DFT results

1. AlN (P63mc), ordered S-for-N substitution (1 per 8 N sites), hexagonal wurtzite, P3m1-symmetric Al8N7S cell with no net charge, shear deformation in the (10-10)[-12-10] system, otherwise stress-free: DFT-r2SCAN (remark: run without spin, though a magnetic state lies lower at the highest stress) Al-N bond length (most elongated bond of this type) under a shear strain of 0% 1.893 Å, Al-N bond length (most elongated bond of this type) under a shear strain of 1.4% 1.896 Å, Al-N bond length (most elongated bond of this type) under a shear strain of 3.5% 1.901 Å, Al-N bond length (most elongated bond of this type) under a shear strain of 7% 1.910 Å, Al-N bond length (most elongated bond of this type) under a shear strain of 10.5% 1.921 Å, Al-N bond length (most elongated bond of this type) under a shear strain of 14% 1.934 Å